Simulation summary

Ca4Bi2O [I4/mmm], +4.5% shear strain between [001] and [110]; DFT (LDA); calculated energy gap 0.7 eV
TiW2CN2 [P3m1]; AM05; calculated energy gap 0.0 eV
WTaNbMo3 [Cmm2]; PBEsol+DMFT; calculated energy gap 0.0 eV
zinc-blende GaN [F-43m], -1.2% biaxial strain in the (110) plane; TASK; calculated energy gap 2.8 eV [experiment: unstrained GaN (zincblende, F-43m): band gap 3.3 eV (0 K, direct)]
Rb4ClBr3 [Pm-3m], ε_[110] = -2.4%, uniaxial; hybrid DFT (HSE06); calculated energy gap 5.5 eV
YSeF [Pnma]; hybrid DFT (HSE06); calculated energy gap 3.4 eV
TiNbAl6 [Cmmm]; HISS+SOC; calculated energy gap 0.0 eV
Sc3Pd2Pt [P4/mmm]; hybrid DFT (HSE06); calculated energy gap 0.0 eV